When Sc on Hf's site next to Ta on Hf's site in HfO2 (Pca21) (in its lowest form at each charge) is calculated with DD-r²SCAN (remark: its two charges lie on unlike sites or axes; not checked against measurements), the charge-state transition level (-1/0) referenced to the VBM is 5.22 eV, the linear pressure coefficient of ε(0/-1) − E_VBM is 18 meV/GPa and the pressure coefficient of the energy separation from the (0/-1) level up to the CBM is -7 meV/GPa.
We ran DFT-PBEsol on diffusion of the interstitial H along the coincidence interface of Al-terminated θ-CuAl2(001) with TiN(001) (1:4 heterointerface supercell, azimuthal angle 0°, misfit strain of 0.3% and 0.3% accommodated in TiN) (remark: the same calculation in r2SCAN missed its lab check; an idealized interface) and found that its diffusion barrier along [010] is 1.10 eV, its diffusion barrier along [-100] is 1.10 eV, its lowest-direction migration energy relative to bulk is 1.10 eV and its migration barrier in the easiest direction minus the bulk's, plus the segregation energy is 0.62 eV.
When an O atom (bonded to 2 In and 2 Zn; 3.23 Å from the defect) at an O vacancy with one H 2.9 Å away (charge -1; as H on metal; the missing O was bonded to 2 Ga and 1 Zn; the metals nearest to the vacant site are In at 2.1 Å, In at 2.1 Å, Zn at 2.2 Å, Zn at 3.3 Å and Ga at 3.4 Å) in amorphous mixed oxide of indium, gallium and zinc in the atomic proportions 2:1:2 is calculated with HSE06 on r²SCAN geometries (remark: such values missed their lab check; a learned potential made the glass; it may ionize in a larger cell; metals trap two of the electrons, and in HSE06 such forms are almost never as stable as charge +1; includes a lasting rearrangement of the glass), the ¹⁷O NMR quadrupolar coupling parameter C_Q is 2.46 MHz.
When an O atom (bonded to 1 Ga and 3 Zn at 1.87 to 2.12 Å) in a-Ga-Zn-O (cation ratio Ga:Zn = 1:2) (defect-free, melt-quenched sample 4) is calculated with HSE06 on r²SCAN geometries (remark: such values missed their lab check; a learned potential made the glass; the sign means little, as η is near 1), the ¹⁷O NMR quadrupolar coupling parameter C_Q is 5.46 MHz.
When an O atom (bonded to 3 Al at 1.77 to 2.00 Å; 2.2 Å from the defect's centre; 5.4 Å into the amorphous Al2O3 from the other interface) at an O vacancy (charge +2; 5.1 Å into the amorphous Al2O3 from the interface) in a stack of a-Al2O3-coated a-InGaZnO4 is calculated with DFT-HSE06 (remark: one small model of the interface; includes a wider rearrangement of the stack), the ground-state IAO charge of O is -0.87 e.
When the etch step (*N)2(*NH)Si(OH) + HCl(g) → (*N)2(*NH)SiCl + H2O(g) (HCl replacing OH) on NH2/NH-terminated β-Si3N4(0001) (6.0 NH2/nm², 6.0 NH/nm²) (lateral cell size: 1.50 nm²) is calculated with transition-state theory on r²SCAN+rVV10 (remark: this method missed its lab check on barriers; a higher saddle may lie on the way), the common logarithm of the rate in s⁻¹ per empty site for crossing the barrier from the gas at 1 Torr and 250 °C is -12.1 and the common logarithm of the rate in s⁻¹ per empty site for crossing the barrier from the gas at 1 Torr and 600 °C is -6.1.
We ran rev-vdW-DF2 on 4-atom Cu nucleus on H-terminated Si(110) (1 H per top Si) (lowest-energy isomer identified, without surface reaction) (remark: the same calculation in r2SCAN+rVV10 missed its lab check; includes a change of depth between the clusters; rests on an intact structure that is metastable against reacting with the surface) and found that its detachment energy of one atom to an isolated adatom is 1.37 eV and its E_frag (2 + 2 atoms, fragments adsorbed) is 1.32 eV.
When an N vacancy near the interface of a Si3N4 layer on the polar faces of GaN (a-Si3N4/GaN(000-1) N-face, interface 2, 3.7 Å into the a-Si3N4, site bonded to 3 Si, EF = E_VBM(GaN), N2 molecule reference) is calculated with DFT-HSE06 (remark: one site in one model; includes a wider rearrangement of the stack; the carrier is trapped on other atoms nearby; not converged with the cell's size; not checked against measurements), the E_form(q = 0) is 1.53 eV.
When Si–N bond cleavage by aqueous HF2⁻ in the silicon nitride cluster model SiF3-NHSiH3 (6 additional explicit water molecules, 1 M etchant, associative mechanism) is calculated with r²SCAN-D4/SMD//B3LYP-D4 (remark: this method missed its lab check), the free energy of the pre-reaction complex with respect to the isolated reactants at 25 °C is 29.5 kJ mol⁻¹, the free-energy difference at 25 °C (first intermediate, an adduct, minus separated reactants) is 2.3 kJ mol⁻¹, the G_rel of the 2nd TS (4 H transfers, T = 25 °C, zero at isolated reactants) is 0.2 kJ mol⁻¹, the free energy of intermediate 2 (an adduct) with respect to the isolated reactants at 25 °C is -5.2 kJ mol⁻¹, the relative free energy of TS3 (2 H transfers, 25 °C, isolated reactants = 0) is 0.9 kJ mol⁻¹ and the Gibbs energy ΔG at 25 °C of the third intermediate (an adduct) referenced to infinitely separated reactants is -7.5 kJ mol⁻¹.
We ran PBE0-D3(BJ)//ωB97X-D3(BJ) on the gas-phase abstraction by Cl from the nickel complex Ni(tmeda)Cl2, yielding Ni(CH3N(CH3)CH2CHN(CH3)CH3)Cl2 and HCl (tmeda: tetramethylethylenediamine) (remark: the same calculation in ωB97M-V missed its lab check on transition metals' reaction enthalpies; spin-contaminated) and found that its 298 K reaction enthalpy is -74.2 kJ mol⁻¹.
When a lead substitutional on molybdenum (Pb_Mo) in 3R-molybdenum disulfide (R3m, rhombohedral) (best-case growth conditions for incorporation, μ_Pb = -1.34 eV and μ_Mo = -2.97 eV with the elemental standard states as zero) is calculated with r²SCAN+rVV10 with HSE06 band edges (remark: an unsure finite-size correction; not checked against measurements), the ΔEf(q = -4) with the Fermi energy at the VBM is 10.34 eV.
We ran rev-vdW-DF2 on a bilayer of PtSSe (Se-Pt-S from the bottom) on PtSSe (S-Pt-Se from the bottom) sliding from AbC AcB to AbC BaC stacking (sites lettered from the bottom, anions in capitals) (remark: not checked against measurements; sensitive to the choice of valence shells) and found that its shear domain-wall energy per unit length in the FK model is 0.867 eV/nm, its tensile DW energy (FK model) is 1.436 eV/nm and its tensile domain-wall width w from the Frenkel-Kontorova (FK) model is 4.93 nm.